DFT results

short-circuited W(110)/Hf0.5Zr0.5O2(001)/W(110) capacitor with a polar Pca2_1 film, 8 cation planes thick, ordered alloy, bcc W strained to fit the film, abrupt single-domain model, polarization counted from cubic fluorite, with Ru in place of the metal of the electrode's first plane at its top interface, polarized toward the top interface; r2SCAN+rVV10 (remark: not checked against measurements; an electrode reconstructed); shift of the top interface's electron barrier from the unmodified interface's 0.44 eV
polar Pca2_1 Hf0.5Zr0.5O2(001) slab between the Ti faces of two TiN(111) electrodes shorted together, 8 cation planes thick, ordered alloy, rock-salt TiN strained to fit the film, abrupt single-domain model, polarization counted from cubic fluorite, with W in place of the metal of the electrode's first plane at its top interface, polarized toward the top interface; LDA on r2SCAN+rVV10 geometries (remark: not checked against measurements; the reference film became distorted at an interface); shift of the top interface's electron barrier from the unmodified interface's 1.04 eV
short-circuited Ru(0001)/Hf0.5Zr0.5O2(111)/Ru(0001) capacitor with a polar Pca2_1 film, 6 cation planes thick, ordered alloy, hcp Ru strained to fit the film, abrupt single-domain model, polarization counted from cubic fluorite, with Ta in place of the metal of the electrode's first plane at its top interface, polarized away from the top interface; TASK on r2SCAN+rVV10 geometries (remark: not checked against measurements; an electrode reconstructed); shift of the top interface's electron barrier from the unmodified interface's -0.60 eV